Computed values

Within DFT (r2SCAN), Ti-site vanadium in Zr-Ti-Cu compound ZrTiCu in No. 129 (1 in 8) is found to have an average DOS within approximately ±0.4 eV of the Fermi level of 0.778 states/eV per atom.
The Ni$_{i}$[0] defect in Rh-Ni-Al compound Rh$_{2}$NiAl$_{4}$ in No. 166 (28-atom cell) was studied in hybrid DFT (HSE06), where its average DOS within approximately ±0.4 eV of the Fermi level equals 0.240 states/eV per atom.
Within MS-PBEl, BaLa3In2 in Pmc21 is found to have an average DOS within approximately ±0.4 eV of the Fermi level of 1.032 states/eV per atom.
The Ag$_{Cu}$ defect (site 1 of 3) in Co-Cu compound CoCu$_{6}$ in No. 166 (4.17% Ag) was studied in DFT (PBEsol), where its average DOS within approximately ±0.4 eV of the Fermi level equals 0.517 states/eV per atom, its spin polarization around the Fermi energy equals -36.74 %, its total spin magnetic moment of the cell equals 6.004 Bohr magnetons and its largest atomic spin magnetic moment equals 1.574 Bohr magnetons.
Within rev-vdW-DF2, HfTe$_{3}$ (hafnium tritelluride) in No. 11 is found to have an average DOS within approximately ±0.4 eV of the Fermi level of 0.349 states/eV per atom.
The V$_{Ga}$[0] defect (next to 2 Ga) in Sr-Pd-Ga compound Sr$_{3}$PdGa$_{3}$ in No. 2 (28-atom cell) was studied in hybrid DFT (HSE06), where its average DOS within approximately ±0.4 eV of the Fermi level equals 0.558 states/eV per atom.
TaTi$_{2}$SiC$_{4}$ in No. 156 was studied in r²SCAN+rVV10, where its average DOS within approximately ±0.4 eV of the Fermi level equals 0.227 states/eV per atom.
Within WC, D022 tantalum trialuminide is found to have an average DOS within approximately ±0.4 eV of the Fermi level of 0.192 states/eV per atom.
The Al$_{Ni}$ defect (site 1 of 6) in Mn-Fe-Ni compound Mn$_{4}$FeNi$_{15}$ in No. 123 (6.67% Al) was studied in DFT (r2SCAN), where its average DOS within approximately ±0.4 eV of the Fermi level equals 0.598 states/eV per atom, its spin polarization around the Fermi energy equals -38.72 %, its total spin magnetic moment of the cell equals 26.45 Bohr magnetons and its largest atomic spin magnetic moment equals 3.681 Bohr magnetons.
Within DFT (r2SCAN), Rh substituting for Mn (14-fold site) in Mn3N2 in P4/mmm (1 in 24) is found to have an average DOS within approximately ±0.4 eV of the Fermi level of 0.324 states/eV per atom, a spin polarization around the Fermi energy of 1.16 %, a total spin magnetic moment of the cell of 3.18 Bohr magnetons and a largest atomic spin magnetic moment of 3.516 Bohr magnetons.
Within DFT (PBEsol), ZrTi2VN4 in F222 is found to have an average DOS within approximately ±0.4 eV of the Fermi level of 0.513 states/eV per atom and a largest atomic spin magnetic moment of 0.913 Bohr magnetons.
Within r²SCAN+SOC, the Sc-Pt-Zn compound ScPtZn in No. 63 is found to have an average DOS within approximately ±0.4 eV of the Fermi level of 0.450 states/eV per atom.